Calculations on the aqueous [WO2(C2HO4)2(C2H2O4)(H2O)] complex (distorted octahedral, singlet, ligand bound by 3 carboxyl O, protonated at carboxyl O ×4; ligand, in any protonation state: oxalate) with ωB97M-V/SMD//B3LYP-D4 with no outer waters yield an IAO-derived charge on the tungsten atom of 2.05 e, a mean intrinsic atomic orbital (IAO) charge per C2HO4 ligand of -0.50 e, a C2H2O4 ligand charge (IAO) of 0.01 e, a mean IAO partial charge per oxo oxygen of -0.62 e, a total IAO partial charge of the H₂O ligand of 0.18 e and a q_IAO(most positive H) of 0.447 e.